Computed values

crystal & system & method & remark & result \\
\hline
amorphous In-Ga-Zn oxide (In:Ga:Zn = 1:1:2) & O atom (bonded to 4 Zn; 3.92 Å from the defect) at interstitial H (charge -1; as a hydroxyl; nearest metals Zn at 2.5 Å, In at 2.6 Å, Zn at 2.6 Å, Zn at 2.9 Å and Zn at 3.0 Å) & r²SCAN & such values missed their lab check; a learned potential made the glass; it may ionize in a larger cell; metals trap two of the electrons, and in HSE06 such forms are almost never as stable as charge +1; includes a lasting rearrangement of the glass & ¹⁷O quadrupole coupling constant (C_Q) 2.31 MHz; asymmetry parameter of the nuclear quadrupole interaction 0.81 \\
NH$_{2}$NH(ads) → NH$_{2}$N(ads) + H(ads) on the Ru(10$\bar{1}$1) surface & - & harmonic transition-state theory on RPBE//rev-vdW-DF2 & - & log10 of the forward rate coefficient in s⁻¹ at 200 °C 3.3; log10 of the forward rate coefficient in s⁻¹ at 300 °C 5.3; log10 of the forward rate coefficient in s⁻¹ at 400 °C 6.6; log10 k$_{b}$ (s⁻¹ per site, unit coverages) at 300 °C 1.7 \\